Simulation summary

Calculations on a Mo_Ge center in Ge (at the measured lattice, charge 0, spin 1, about Td symmetry, nucleus: Ge with 3 Ge at 2.45 Å and 1 Mo at 2.49 Å, 2.49 Å from the atom with the most spin, mean of 4 alike) with HSE06 (remark: the isotropic part lacks core polarization) yield an isotropic ⁷³Ge hyperfine constant of 18.1 MHz and a ⁷³Ge dipolar hyperfine constant T (A∥ = a_iso + 2T) of 1.20 MHz.